{"formula": "ordered Hf0.6Zr0.4N", "sg": "#166", "case": "neutral vacant N site (Va_N) (site 1 of 3), calculated in a cell of 30 atoms", "xc": "GGA-PBEsol", "density of states within about 0.4 eV of the Fermi energy [states/eV per atom]": 0.316}
{"formula": "Mo2NbTe8W", "sg": "#187", "xc": "LDA", "density of states within about 0.4 eV of the Fermi energy [states/eV per atom]": 0.279}
{"formula": "ordered WGe0.5Si1.5", "sg": "#38", "xc": "GGA-PBE", "density of states within about 0.4 eV of the Fermi energy [states/eV per atom]": 0.159}
{"formula": "SrCu2Sb2", "sg": "P4/nmm", "xc": "GGA-PBEsol", "density of states within about 0.4 eV of the Fermi energy [states/eV per atom]": 0.271}
{"formula": "ordered Ta0.5Nb0.5N", "sg": "#26", "case": "Ta-site Ti (Ti_Ta), 12.5% Ti-doped", "xc": "GGA-PBE", "density of states within about 0.4 eV of the Fermi energy [states/eV per atom]": 0.373}
{"formula": "Pb2Pd", "sg": "#140", "case": "Pb-site Sn (Sn_Pb), 1/16 substitution", "xc": "GGA-PBEsol", "density of states within about 0.4 eV of the Fermi energy [states/eV per atom]": 0.482}
{"formula": "HfZr2N3", "sg": "P-3m1", "case": "Nb substituting for Zr (site 2 of 3), 25% Nb", "xc": "r2SCAN+rVV10", "density of states within about 0.4 eV of the Fermi energy [states/eV per atom]": 0.318}
{"formula": "Mn2P", "sg": "#189", "lab value": "ordered moment = 0.02 μB (hexagonal, for Mn, 4.2 K, Mn I site)", "xc": "r²SCAN", "density of states within about 0.4 eV of the Fermi energy [states/eV per atom]": 0.583, "spin polarisation of the electronic states near the Fermi level [%]": -59.55, "max. atomic spin moment m_s [μB]": 3.030}
{"formula": "Hf2N6NbZr3", "sg": "#156", "case": "Zr-site Ta (Ta_Zr) (site 3 of 3), 16.7% Ta-doped", "xc": "GGA-PBEsol", "density of states within about 0.4 eV of the Fermi energy [states/eV per atom]": 0.283}
{"formula": "CrO4Ta", "sg": "#65", "xc": "GGA-PBE", "density of states within about 0.4 eV of the Fermi energy [states/eV per atom]": 0.097, "spin polarisation of the electronic states near the Fermi level [%]": 85.99, "max. atomic spin moment m_s [μB]": 2.947}
{"formula": "AsMnRh", "sg": "#189", "case": "Rh-site Cu (Cu_Rh), 16.7% Cu-doped", "xc": "WC", "density of states within about 0.4 eV of the Fermi energy [states/eV per atom]": 0.559, "spin polarisation of the electronic states near the Fermi level [%]": -33.07, "total spin moment per cell [μB]": 18.64, "max. atomic spin moment m_s [μB]": 3.284}
{"formula": "Al5As3GaN3", "sg": "#156", "xc": "r²SCAN", "density of states within about 0.4 eV of the Fermi energy [states/eV per atom]": 0.061}
{"formula": "MoN5Ta2W2", "sg": "#156", "xc": "GGA-PBEsol", "density of states within about 0.4 eV of the Fermi energy [states/eV per atom]": 0.409}
{"formula": "HfSn3Te4S4", "case": "sheet", "xc": "optB88-vdW", "density of states within about 0.4 eV of the Fermi energy [states/eV per atom]": 0.211}
{"formula": "pyrite-type PdSe2", "case": "Pd-site Au (Au_Pd), 1/8 substitution", "xc": "rSCAN", "density of states within about 0.4 eV of the Fermi energy [states/eV per atom]": 0.543}
{"formula": "AlC2W3", "sg": "#194", "case": "Al-site Ga (Ga_Al), 25% Ga-doped", "xc": "GGA-PBE", "density of states within about 0.4 eV of the Fermi energy [states/eV per atom]": 0.607}
{"formula": "ordered HfGe0.5Si0.5Te", "sg": "#115", "case": "neutral interstitial O (O_i), calculated in a cell of 24 atoms", "xc": "GGA-PBEsol", "density of states within about 0.4 eV of the Fermi energy [states/eV per atom]": 0.198}
{"formula": "ordered W0.5Mo0.5GeSi", "sg": "#38", "xc": "RPBE", "density of states within about 0.4 eV of the Fermi energy [states/eV per atom]": 0.188}
{"formula": "hcp Co", "sg": "#194", "case": "substitutional Zn atom (Zn_Co), 6.25% Zn-doped", "xc": "r²SCAN", "density of states within about 0.4 eV of the Fermi energy [states/eV per atom]": 0.791, "spin polarisation of the electronic states near the Fermi level [%]": -66.51, "total spin moment per cell [μB]": 25.52, "max. atomic spin moment m_s [μB]": 1.863}
{"formula": "Sn2SiGe", "sg": "P-4m2", "xc": "GGA-PBE", "density of states within about 0.4 eV of the Fermi energy [states/eV per atom]": 0.042}
{"formula": "C5Si3Ta2", "sg": "#156", "xc": "LAK", "density of states within about 0.4 eV of the Fermi energy [states/eV per atom]": 0.179}
{"formula": "NTi3Zn3", "sg": "#227", "xc": "AM05", "density of states within about 0.4 eV of the Fermi energy [states/eV per atom]": 0.709}
{"formula": "AsB2N", "sg": "#6", "xc": "r²SCAN", "density of states within about 0.4 eV of the Fermi energy [states/eV per atom]": 0.111}
{"formula": "AlB2-type B2Y", "xc": "vdW-DF-C09", "density of states within about 0.4 eV of the Fermi energy [states/eV per atom]": 0.344}
{"formula": "CrMoCN", "sg": "P3m1", "xc": "GGA-PBE", "remark": "doubtful", "density of states within about 0.4 eV of the Fermi energy [states/eV per atom]": 0.484}
{"formula": "MnFe2Ni5", "sg": "Cmmm", "case": "Al substituting for Fe (site 1 of 2), 25% Al", "xc": "GGA-PBE", "density of states within about 0.4 eV of the Fermi energy [states/eV per atom]": 0.937, "spin polarisation of the electronic states near the Fermi level [%]": -18.05, "total spin moment per cell [μB]": 18.4, "max. atomic spin moment m_s [μB]": 2.776}
{"formula": "Cd2Ni3Sn2", "sg": "#12", "xc": "GGA-PBE", "density of states within about 0.4 eV of the Fermi energy [states/eV per atom]": 0.606}
{"formula": "Ba2MnFeO6", "sg": "P4/mmm", "case": "F substituting for O (next to 2 Mn), 8.33% F", "xc": "GGA-PBE", "density of states within about 0.4 eV of the Fermi energy [states/eV per atom]": 0.276, "spin polarisation of the electronic states near the Fermi level [%]": 29.22, "total spin moment per cell [μB]": 14.46, "max. atomic spin moment m_s [μB]": 3.092}
{"formula": "Mo3RuSi8", "sg": "#65", "case": "neutral vacant Mo site (Va_Mo) (site 1 of 2), calculated in a cell of 24 atoms", "xc": "GGA-PBE", "density of states within about 0.4 eV of the Fermi energy [states/eV per atom]": 0.368}
{"formula": "Al6Pt6W", "sg": "#8", "xc": "GGA-PBEsol", "density of states within about 0.4 eV of the Fermi energy [states/eV per atom]": 0.401}
{"formula": "Ta2N", "sg": "P-31m", "case": "neutral H interstitial, 27-atom cell", "xc": "GGA-PBEsol", "density of states within about 0.4 eV of the Fermi energy [states/eV per atom]": 0.377}
{"formula": "AlBiV", "sg": "#151", "xc": "LDA", "density of states within about 0.4 eV of the Fermi energy [states/eV per atom]": 0.636, "spin polarisation of the electronic states near the Fermi level [%]": 9.44, "max. atomic spin moment m_s [μB]": 0.547}